crystal, symmetry, case, theory, result
LiAlF4, P21/c, temperature: 300, "Boltzmann equation in PET-MAD, on a structure that the potential relaxed and DFT didn't", "mean lattice thermal conductivity κL at 300 K (BTE, machine learning potential) 6.29 W/m-K; lattice thermal conductivity along the most conductive direction at 300 K from the Boltzmann transport equation with a machine-learned potential 9.43 W/m-K; lattice contribution to the thermal conductivity at 300 K, minimized over direction (Boltzmann equation, ML interatomic potential) 3.25 W/m-K; ratio of largest to smallest principal lattice thermal conductivity at 300 K from the phonon Boltzmann equation with a machine-learnt potential 2.90; mean lattice contribution to the thermal conductivity at 300 K with all elements monoisotopic (Boltzmann equation, machine-learnt potential) 6.32 W/m-K; average fractional linewidth Γ/ω at T = 300 K from the phonon BTE with an ML potential 2.5 %"
Na3As, P63/mmc, -, hybrid DFT (HSE06), calculated direct gap Eg^dir 0.78 eV
half-Heusler MgLiSb, -, -, DFT (r2SCAN), mean atomic volume 24.3 A^3/atom
tetragonal SnCd₂K₂As, P4mm, -, DFT (r2SCAN), "ρel-ph (T = 300 K, lowest-resistivity direction) 21.27 μΩ·cm; ratio of the largest to the smallest principal resistivity 44.52; ρph(77 K) from Ziman's formula with r2SCAN 6.98 μΩ·cm; temperature coefficient of resistivity (TCR) due to electron-phonon scattering at 300 K, calculated with r2SCAN 0.34 % per K; Drude relaxation time at 300 K (r2SCAN) 14.1 fs; r2SCAN plasma frequency 3.32 eV"
tetragonal Be₂CuTlTe₄, I-4, -, "a learned potential, harmonic, on a structure that the potential relaxed and DFT didn't", "wavenumber of the lowest-lying q = 0 optical phonon computed with an ML potential (negative for an unstable mode) 52 cm-1; maximum phonon frequency at Γ from a machine-learned interatomic potential (no NAC) 498 cm-1; MLIP-predicted frequency of the softest cell-doubling mode (negative for an unstable mode) 39 cm-1; MLIP minimum phonon frequency ω_min (negative if imaginary, otherwise 0) 0 cm-1; maximum phonon frequency (machine-learning potential) 503 cm-1; average vibrational frequency calculated with a machine-learned force field 195 cm-1"
orthorhombic In₂MgS₄, Imma, -, G0W0@r2SCAN (with r2SCAN's spin-orbit coupling added), "calculated lowest direct G₀W₀ quasiparticle gap including SOC 2.36 eV; calculated direct QP gap minus fundamental QP gap (G_0W_0, SOC included) 0.00 eV"
NdRe4Si2, Cmmm, -, DFT (r2SCAN), theoretical density 13.14 g/cm³; decomposition energy (negative if stable) 15 meV per atom; DOS at EF 0.65 per eV per atom
cubic Cu₂MgGe, Fm-3m, -, "r2SCAN, from the optical spectrum", "ωp,intra 4.97 eV"
triclinic NbMoO₆H, P1, -, r2SCANh, mean atomic volume 12.2 A^3/atom
tetragonal In₄Rb, I4/mmm, -, DFT (r2SCAN), "r2SCAN electron-phonon resistivity at 300 K in the lowest-resistivity direction 17.42 μΩ·cm; r2SCAN electrical resistivity anisotropy ratio (max/min) 3.54; ρph(77 K) from Ziman's formula with r2SCAN 5.07 μΩ·cm; temperature coefficient of resistivity (TCR) due to electron-phonon scattering at 300 K, calculated with r2SCAN 0.341 % per K; Drude relaxation time at 300 K 10.2 fs; r2SCAN plasma frequency 4.58 eV"
GaF3, R-3c, -, DFT (r2SCAN), electronic part of the relative permittivity (εel) 2.23; lowest optical phonon frequency at Γ 146 cm-1; maximum phonon frequency ω_max at Γ (with NAC) 666 cm-1
Rb2Hf3O7, P2/m, -, r2SCAN+rVV10, formation energy -3.26 eV/atom
monoclinic Ag₅LaBa₂S₆, C2/m, -, DFT (r2SCAN), magnetic moment 0.00 μB/atom
Ag4SeS, Amm2, -, hybrid DFT (HSE06), calculated electronic band gap 1.62 eV
monoclinic ordered ZrSe₁.₅S₁.₅, Pm, -, HSE06+D3, calculated electronic band gap 1.36 eV
cubic ordered Sr₁.₅Ca₁.₅PCl₃, I2₁3, -, hybrid DFT (HSE06), calculated direct gap Eg^dir 2.64 eV